Computed values

Crystal  Space group  System  Functional  Average outward displacement of the defect's nearest neighbors [Å]  Largest displacement of a host atom [Å]
trigonal MnPdP  P31m  neutral V_P center (3-fold site), 27-atom simulation cell  r²SCAN  -0.160  0.330
orthorhombic Au14CuGe  Amm2  neutral V_Au center (site 3 of 7), 32-atom simulation cell  r²SCAN  0.004  1.076
triclinic AgNiSO4F  P-1  neutral V_F center, 32-atom simulation cell  r²SCAN  -0.083  0.835
trigonal Hf3S5Te  P31m  neutral S_Te center, 54-atom simulation cell  r2SCAN+D3(BJ)  -0.070  0.070